formula  symmetry  theory  result
Cs3Li2ScBr8  P-3m1  HSE  calculated least direct gap 3.60 eV; calculated band gap with spin-orbit coupling 3.44 eV
TbBi  Fm-3m  r²SCAN+rVV10  interband ε2 (0.5 eV) 6.8; interband ε2 (0.75 eV) 2.8; interband ε2 (1 eV) 14; interband ε2 (1.25 eV) 16; interband ε2 (1.5 eV) 14; interband ε2 (2 eV) 13